DFT results

compound; case; theory; remark; initial-state chemical shift of the O 1s binding energy from its mean in the defect-free film [eV]; O 1s BE shift (initial state only, same atom, defective minus pristine) [eV]
amorphous oxide with a metal composition of In:Ga:Zn = 4:1:1; "O atom (bonded to 3 In; to 3 In and 1 Zn without the defect; 2.68 Å from the defect) at an O vacancy holding two H (charge 0; as two H on metals; the missing O was bonded to 3 In and 1 Zn; nearest metals In at 2.1 Å, In at 2.1 Å, In at 2.1 Å, In at 3.3 Å and In at 3.8 Å)"; r2SCAN; "not checked against measurements; a learned potential made the glass; includes a lasting rearrangement of the glass; with the core hole its sign may differ"; 0.08; -0.10
amorphous oxide with a metal composition of In:Ga:Zn = 4:2:3; "O atom (bonded to 3 In; 3.46 Å from the defect) at interstitial H (charge +1; as a hydroxyl; nearest metals Zn at 2.3 Å, Zn at 2.4 Å, In at 2.7 Å, In at 2.8 Å and Ga at 2.9 Å)"; r2SCAN; "not checked against measurements; a learned potential made the glass; the structure isn't a minimum in HSE06; includes a lasting rearrangement of the glass; without the cell's charged background, about 0.2 eV higher per unit of positive charge; with the core hole its sign may differ"; 0.01; 0.09
amorphous In-Ga-Zn oxide (In:Ga:Zn = 5:1:6); "O atom (bonded to 1 In, 1 Ga and 2 Zn; 2.67 Å from the defect) at an O vacancy holding one H (charge +1; as H on metal; the missing O was bonded to 1 In, 1 Ga and 1 Zn; nearest metals Zn at 1.8 Å, Ga at 2.0 Å, In at 2.7 Å, Zn at 3.3 Å and Zn at 3.4 Å)"; r2SCAN; "not checked against measurements; a learned potential made the glass; without the cell's charged background, about 0.2 eV higher per unit of positive charge; with the core hole its sign may differ"; 0.37; 0.13
amorphous In-Ga-Zn oxide (In:Ga:Zn = 1:1:2); "O atom (bonded to 2 Ga and 1 Zn; 3.43 Å from the defect) at an O vacancy (charge 0; the missing O was bonded to 1 In and 2 Zn; nearest metals In at 1.8 Å, Zn at 1.8 Å, Zn at 2.2 Å, Zn at 2.8 Å and In at 3.4 Å)"; r2SCAN; "not checked against measurements; a learned potential made the glass; with the core hole its sign may differ"; 0.08; -0.18
amorphous Ga2O3 (a-Ga2O3); "O atom (bonded to 3 Ga; 3.68 Å from the defect) at interstitial H (charge -1; as a hydroxyl; nearest metals Ga at 2.4 Å, Ga at 2.5 Å, Ga at 2.5 Å, Ga at 2.6 Å and Ga at 2.7 Å)"; r2SCAN; "not checked against measurements; a learned potential made the glass; metals trap two of the electrons, and in HSE06 such forms are almost never as stable as charge +1; includes a lasting rearrangement of the glass; without the cell's charged background, about 0.2 eV higher per unit of positive charge; with the core hole its sign may differ"; -0.56; -0.20
amorphous oxide with a metal composition of In:Ga:Zn = 2:3:1; "O atom (bonded to 2 In, 1 Ga and 1 Zn; 3.88 Å from the defect) at interstitial H (charge -1; as a hydroxyl; nearest metals Ga at 2.5 Å, Ga at 2.7 Å, In at 2.8 Å, In at 3.0 Å and Ga at 3.2 Å)"; r2SCAN; "not checked against measurements; a learned potential made the glass; it may ionize in a larger cell; metals trap two of the electrons, and in HSE06 such forms are almost never as stable as charge +1; without the cell's charged background, about 0.2 eV higher per unit of positive charge; with the core hole its sign may differ"; -0.08; 0.14
amorphous oxide with a metal composition of In:Ga:Zn = 1:4:1; "O atom (bonded to 1 In and 2 Ga; 2.59 Å from the defect) at an O vacancy holding one H (charge -1; as H on metal; the missing O was bonded to 1 In and 2 Ga; nearest metals Ga at 1.4 Å, In at 1.9 Å, Ga at 2.1 Å, In at 3.4 Å and Ga at 3.5 Å)"; r2SCAN; "not checked against measurements; a learned potential made the glass; metals trap two of the electrons, and in HSE06 such forms are almost never as stable as charge +1; without the cell's charged background, about 0.2 eV higher per unit of positive charge; with the core hole its sign may differ"; -0.16; -0.39
amorphous InGaZnO4 generated with a cooling rate of 3 K/ps; "O atom (neighbours Ga at 1.83 Å (which has 4 O), In at 2.15 Å (3 O), In at 2.21 Å (6 O); 3.85 Å from the defect) at an O vacancy holding one H (charge -1; as H on metal; the missing O was bonded to 1 Ga and 3 Zn; nearest metals Zn at 2.0 Å, Ga at 2.0 Å, In at 2.1 Å, Zn at 2.8 Å and Ga at 2.9 Å)"; r2SCAN; "not checked against measurements; a learned potential made the glass; metals trap two of the electrons, and in HSE06 such forms are almost never as stable as charge +1; without the cell's charged background, about 0.2 eV higher per unit of positive charge; with the core hole its sign may differ"; -0.27; -0.52